Calculations on W2CrMoO12 [Amm2] with PET-MAD-S 1.6 (machine-learned potential) (remark: doubtful: the cell and its end members may not have kept one structure) yield an alloy formation enthalpy from the Pmm2 parent compounds WMoO6 and WCrO6 of 14.79 meV/atom.